With r2SCAN+rVV10, we obtain for SrEr2Te4 (space group P2/m, #10) a shear modulus of 23 GPa and a Young's modulus of 57 GPa.
Calculations on MgGa2S4 (space group I-42m, #121) with r2SCAN+rVV10 yield an energy of formation of -1.1 eV/atom.
With r2SCANh, we obtain for Ca8Ge15MoO40 (space group Pm, #6) an energy of formation of -2.3 eV/atom.
Calculations on LaNi2Zn3 (space group P6/mmm, #191) with r2SCAN yield a volume of 16 Å³/atom.
Calculations on LuAlO3 perovskite with PBE0 yield a theoretical least direct gap of 8.48 eV, a density of 8.36 g/cm³ and an energy above competing phases of 14 meV/atom. Experiment gives LuAlO3 (Pnma) a density of 8.34 g/cm³ (perovskite, single crystal).
With r2SCAN, we obtain for a Li3In17N18(010) slab (space group Pm, #6) a surface energy of 1.4 J/m2.
With r2SCAN, we obtain for Na3Mg2NbO6 (space group C2/m, #12) an energy of formation of -2.6 eV/atom.
Calculations on AuSi7(P2O7)8 (space group P-1, #2) with r2SCAN yield a theoretical band gap of 1.0 eV.